Computed values

In$_4$GaTe$_4$Se in Imm2, (100) surface plane, 4.3 Å film; GGA-PBEsol; mean nearest-neighbour distance: 2.813 angstrom; film thickness t from the outermost nuclear positions: 3.799 angstrom; separation of the closest pair of atoms: 2.581 angstrom
Ta$_3$GaC$_2$ in P6$_3$/mmc, neutral V$_{\mathrm{Ga}}$, 48-atom cell; r²SCAN; density of electronic states g(E) within roughly 0.4 eV on either side of the Fermi level: 0.312 states/eV per atom